Calculated properties

SCAN+rVV10 predicts that the (110) face of Zr2MoAu in P4/mmm (7.2 Å film) has an average DOS within approximately ±0.2 eV of the Fermi level of 0.959 states/eV per atom.

HSE06 hybrid DFT predicts that the (001) face of Hf2CrN3 in Immm (9.2 Å film) has a net magnetization of 0.59 μ_B/atom.

r2SCAN-L gives a platinum-on-palladium substitution (Pt(Pd)) in B2 PdIn (1 in 16) an average DOS within approximately ±0.4 eV of the Fermi level of 0.341 states/eV per atom.

PET-MAD-S 1.6 (machine-learned potential) predicts that the (110) face of ZrAg5 in P4/mmm (8.3 Å film) has a surface formation energy of 1.22 J m-2.